Calculated properties

Crystal, Space group, Case, Functional, Remark, Formation energy [eV]
CuAl7, Pmmm, "neutral B interstitial, 32-atom cell, Al-rich", PET-MAD-S 1.6 (machine-learned potential), -, 1.25
Au₄In₇Sb, Amm2, "neutral In vacancy (site 2 of 5), 24-atom cell, from the pure elements", MACE-MPA-0 (machine-learned potential), -, 0.67
monoclinic LiYO₂, P2₁/c, "neutral O vacancy (4-fold site), 32-atom cell, from the pure elements", SCAN, doubtful: it includes the strain energy of another functional's geometry, 7.02
InGaAlAs₃, P1, "neutral In-on-Ga antisite defect (site 2 of 2), 24-atom cell, from the pure elements", PBE+D3, doubtful: it includes the strain energy of another functional's geometry, 0.25
Ta₂PdS₆, C2/m, "neutral interstitial H atom, 27-atom cell, from the pure elements", PBE, doubtful: it includes the strain energy of another functional's geometry, 0.22
SnGeO4, Pnc2, "neutral Ge vacancy, 24-atom cell, from the pure elements", PBEsol, -, 11.52
CoNiSi₄, R3̄m, "neutral Co self-interstitial, 24-atom cell, from the pure elements", SevenNet-0 (machine-learned potential), -, 0.18
zirconium monophosphide, Fm3̄m, "neutral P vacancy, 32-atom cell, P-rich", LDA, doubtful: it includes the strain energy of another functional's geometry, 2.99
GaAl₆As₇, Cm, "neutral As vacancy (site 3 of 7), 42-atom cell, from the pure elements", PET-OMat-S (machine-learned potential), -, 3.71
Mg₂HgZnO₄, P4/mmm, "neutral Mg vacancy, 32-atom cell, from the pure elements", r2SCAN, -, 4.00
gamma-copper monoiodide, F4̄3m, "neutral Cu-on-I antisite defect, 32-atom cell, Cu-rich", LDA, -, 3.18
zirconium silicon sulfide, P4/nmm, "neutral S self-interstitial, 24-atom cell, from the pure elements", r2SCAN, -, 4.93
CdZn₂S₂Se, Imm2, "neutral Cd-on-Zn antisite defect (next to 4 S), 30-atom cell, from the pure elements", PBEsol, -, 0.38
β-MgCl2, P-3m1, "neutral Cl vacancy, under +1% of biaxial strain in the (0001) plane, 27-atom cell, Mg-rich", PBEsol+D3(BJ), doubtful: it includes the strain energy of another functional's geometry, 1.76
SnSiO₄, P2, "neutral O vacancy (site 4 of 6), 36-atom cell, from the pure elements", SevenNet-0+D3(BJ) (machine-learned potential), -, 2.84
In2Ga2AlAs5, R3m, "neutral In-on-As antisite (next to 1 Al and 3 In), 40-atom cell, from the pure elements", PBE+D3(BJ), doubtful: it includes the strain energy of another functional's geometry, 2.20
KLaTi₂O₆, P4/mmm, "neutral O vacancy (site 3 of 3), 40-atom cell, from the pure elements", MACE-MPA-0 (machine-learned potential), -, 4.61
elemental selenium, P3₁21, "neutral monovacancy, 27-atom cell, from the pure elements", PBE+D3(BJ), -, 1.30
NbS2Cl2, C2/m, "neutral Nb vacancy, 30-atom cell, from the pure elements", PET-OMat-S+D3(BJ) (machine-learned potential), -, 5.04
In₂Al₃N₅, R3̄m, "neutral N vacancy (site 1 of 3), 40-atom cell, from the pure elements", LDA, doubtful: it includes the strain energy of another functional's geometry, 3.64
MoReS₃Te, P3m1, "neutral Re self-interstitial, 24-atom cell, from the pure elements", PBEsol, doubtful: it includes the strain energy of another functional's geometry, 2.94
GaAl3N4, P-43m, "neutral N vacancy, 32-atom cell, from the pure elements", PBEsol, -, 5.30
Pt₃Ag, Cmmm, "neutral Ag vacancy, under +0.5% of biaxial strain in the (110) plane, 32-atom cell, Pt-rich", PBEsol, -, 1.22
Cu₂AlGaSe₄, I4̄, "neutral Ga-on-Al antisite defect, 40-atom cell, from the pure elements", r2SCAN, -, 0.71